HLE17 gives a neutral Hf vacancy (site 3 of 3) in Hf3Zr3CN3 (P1) (30-atom cell) a near-Fermi-level density of states (DOS, window half-width ≈ 0.4 eV) of 0.524 states/eV per atom.

DFT-PBEsol gives the point defect Mn(In) in Cu3Au-type Ni3In (1 out of 8) a near-Fermi-level density of states (DOS, window half-width ≈ 0.4 eV) of 1.145 states/eV per atom, a net magnetic moment of the simulation cell (spin only) of 8.124 Bohr magnetons and a largest on-site spin moment of 2.838 Bohr magnetons.

DFT-PBEsol gives the point defect Tl(In) (2-fold site) in IrIn3 (P42/mnm, #136) (1 out of 24) a near-Fermi-level density of states (DOS, window half-width ≈ 0.4 eV) of 0.313 states/eV per atom.

SCAN+rVV10 predicts that a neutral Ag-on-In antisite (site 3 of 5) in Ag3In5Sn (Cm) (27-atom cell) has a near-Fermi-level density of states (DOS, window half-width ≈ 0.4 eV) of 0.376 states/eV per atom.

DFT-r2SCAN gives the point defect Ti(Ru)^{0} in Ti3RuPd4 (P4/mmm, #123) (32-atom supercell) a near-Fermi-level density of states (DOS, window half-width ≈ 0.4 eV) of 0.650 states/eV per atom.

DFT-PBEsol gives the point defect Bi(Ca)^{0} (9-fold site) in Ca5Si2Bi (Fmmm, #69) (32-atom supercell) a near-Fermi-level density of states (DOS, window half-width ≈ 0.4 eV) of 0.358 states/eV per atom.

DFT-r2SCAN predicts that the point defect Mo(Zr) in Ba2ScZrO6 (Fm-3m, #225) (1 out of 4) (remark: doubtful) has a near-Fermi-level density of states (DOS, window half-width ≈ 0.4 eV) of 0.510 states/eV per atom and a net magnetic moment of the simulation cell (spin only) of 1.91 Bohr magnetons.

HSE06+D3(BJ) gives the point defect Ta(Mo)^{0} (site 2 of 2) in Ta2Mo2S7Te (P3m1, #156) (36-atom supercell) a near-Fermi-level density of states (DOS, window half-width ≈ 0.4 eV) of 0.365 states/eV per atom.

r2SCAN+SOC gives Pt2NiAl3 (R3m, #160) a near-Fermi-level density of states (DOS, window half-width ≈ 0.4 eV) of 0.473 states/eV per atom.

WC predicts that Ta2Nb9 (C2/m, #12) has a near-Fermi-level density of states (DOS, window half-width ≈ 0.4 eV) of 1.426 states/eV per atom.

DFT (LDA) predicts that Ge substituting for Sn in RuSn2 (I4/mcm) (25% Ge) has a near-Fermi-level density of states (DOS, window half-width ≈ 0.4 eV) of 0.617 states/eV per atom.

DFT-r2SCAN gives the point defect V(Zn)^{0} in ordered Mg2.5Zn0.5Ag2 (P4/mmm, #123) (40-atom supercell) a near-Fermi-level density of states (DOS, window half-width ≈ 0.4 eV) of 0.271 states/eV per atom.

HISS predicts that Ta2PtAl3 (R-3m, #166) has a near-Fermi-level density of states (DOS, window half-width ≈ 0.4 eV) of 0.344 states/eV per atom.

r2SCAN+rVV10 predicts that La2Pt6Zn (P-3m1, #164) has a near-Fermi-level density of states (DOS, window half-width ≈ 0.4 eV) of 0.343 states/eV per atom.

DFT-r2SCAN gives NbMo17C9 (Cm, #8) a near-Fermi-level density of states (DOS, window half-width ≈ 0.4 eV) of 0.601 states/eV per atom.

r2SCAN+D3(BJ)-ATM gives a neutral vanadium-on-molybdenum antisite defect in V2MoAu (P4/mmm, #123) (32-atom supercell) a near-Fermi-level density of states (DOS, window half-width ≈ 0.4 eV) of 1.038 states/eV per atom.